Calculated properties

At the transition-state theory on r2SCAN+rVV10 (no better than guessing on published processes) level, the initial uptake of tricarbonyl(trimethylenemethane)ruthenium after the inhibitor benzaldehyde (100 Pa; a full layer wherever it stays) on bare Ru(0001) vs. methylated a-SiO2 as a SiOCH model (2.8 nm⁻² Si-CH3, 1.4 nm⁻² OH) (P_prec = 10 Pa) (remark: this method missed its lab check on sticking probabilities; first steps on ideal surfaces, not a film's selectivity; one patch of a glass that a learned potential made; the limits are for a further step that takes 1 s or no time; the slab may have a lower form; this approach missed its lab check on selectivity; uptake on Ru(0001) may be too high; uptake on SiOCH is rough) shows a lower bound on the uptake rate on Ru(0001) relative to that on SiOCH at 250 °C, as log10 of -5.4, a lower bound on the uptake rate on Ru(0001) relative to that on SiOCH at 350 °C, as log10 of -4.7, an upper limit of log10(R_Ru(0001)/R_SiOCH) for uptake at 250 °C of -4.0 and an upper limit of log10(R_Ru(0001)/R_SiOCH) for uptake at 350 °C of -1.4.